wurtzite GaN, Re<sub>Ga</sub>, charge +1, spin 1/2, about Cs symmetry, nucleus: N with 1 Re at 1.93 Å and 3 Ga at 1.98 to 2.00 Å, 1.93 Å from the atom with the most spin, mean of 2 alike
functional: r2SCAN on HSE06 geometries
remark: the sign means little, as η is near 1
¹⁴N quadrupole coupling constant e²qQ/h: 0.28 MHz

h-BN (P63/mmc), Mg on B's site next to Mg on B's site, at the measured lattice, charge -1, spin 1/2, about C1 symmetry, nucleus: N with 1 B at 1.38 Å and 2 Mg at 1.92 to 2.00 Å, with the most spin
functional: r2SCAN on HSE06 geometries
remark: this charge is never the stable one
¹⁴N quadrupole coupling constant e²qQ/h: 4.12 MHz
spin density integrated over the atom's Voronoi cell: 0.766 electrons

wurtzite AlN, Co<sub>Al</sub>, charge -1, spin 3/2, about C3v symmetry, nucleus: N with 3 Al at 1.84 Å and 1 Co at 2.03 Å, 2.03 Å from the atom with the most spin
functional: r2SCAN on HSE06 geometries
¹⁴N quadrupole coupling constant e²qQ/h: 0.39 MHz
spin density integrated over the atom's Voronoi cell: 0.075 electrons

β-Si3N4 (P63/m), Re on Si's site, charge 0, spin 1/2, about Cs symmetry, nucleus: N with 2 Si at 1.69 to 1.71 Å and 1 Re at 1.92 Å, 1.92 Å from the atom with the most spin, mean of 2 alike
functional: r2SCAN on HSE06 geometries
¹⁴N quadrupole coupling constant e²qQ/h: -1.40 MHz
spin density integrated over the atom's Voronoi cell: 0.098 electrons